| Crystal | Symmetry | Case | Functional | Remark | Photon energy at which the absorption coefficient reaches 1 μm⁻¹ [eV] |
|---|---|---|---|---|---|
| Cu1 Lu1 S2 | #62 | gap: HSE06, wavelength: 589, thickness: 500 | r2SCAN+rVV10 with independent particles and HSE06's gap, where absorption reaches 1 per μm | by direct transitions alone, 0.36 eV above the indirect gap | 3.03 |
| Al2 H3 Rb2 | #12 | gap: HSE06, wavelength: 589, thickness: 500 | r2SCAN with independent particles and HSE06's gap, where absorption reaches 1 per μm | by direct transitions alone, 0.02 eV above the indirect gap | 1.04 |
| As3 H1 Si5 | #12 | gap: G0W0, wavelength: 589, thickness: 500 | r2SCAN+rVV10 with independent particles and G0W0's gap, where absorption reaches 1 per μm | 0.59 eV above the gap | 2.40 |
| Ca2 O6 Ta1 Tl1 | #14 | gap: HSE06, wavelength: 589, thickness: 500 | r2SCAN+rVV10 with independent particles and HSE06's gap, where absorption reaches 1 per μm | by direct transitions alone, 0.45 eV above the indirect gap | 4.27 |
| FeScF6 | R-3 | gap: HSE06, wavelength: 589, thickness: 500 | r2SCAN+U with independent particles and HSE06's gap, where absorption reaches 1 per μm | - | 5.65 |
| Fe1 O3 V1 | #148 | gap: HSE06, wavelength: 589, thickness: 500 | r2SCAN+U with independent particles and HSE06's gap, where absorption reaches 1 per μm | by direct transitions alone, 0.23 eV above the indirect gap | 1.86 |
| B2 La1 Li1 O5 | #20 | gap: HSE06, wavelength: 589, thickness: 500 | r2SCAN with independent particles and HSE06's gap, where absorption reaches 1 per μm | by direct transitions alone, 0.24 eV above the indirect gap | 7.12 |
| Li1 P1 Sr1 | #194 | gap: G0W0, wavelength: 589, thickness: 500 | r2SCAN with independent particles and G0W0's gap, where absorption reaches 1 per μm | by direct transitions alone, 0.10 eV above the indirect gap | 2.64 |